Calculated properties

- Hf$_{0.5}$Zr$_{0.5}$O$_{2}$ (polar orthorhombic, No. 29) doped with Ga and P on 3.12% and 3.12% of the cation sites respectively, stress-free, one quasi-random Hf15Zr15GaPO64 cell: r2SCAN+rVV10 effective coordination number of Ga 5.0, mean bond length of Ga 1.993 Å, effective coordination number of Hf 6.5, mean bond length of Hf 2.119 Å, effective coordination number of Zr 6.5, mean bond length of Zr 2.138 Å
- layered hexagonal (held flat) GaN with Li on 8.33% of the cation sites and Si on 16.7% of the cation sites, stress-free, one quasi-random Ga36Si8Li4N48 cell: r2SCAN+rVV10 effective coordination number of Ga 3.7, mean bond length of Ga 1.938 Å, effective coordination number of Si 4.1, mean bond length of Si 1.817 Å, effective coordination number of Li 4.1, mean bond length of Li 2.028 Å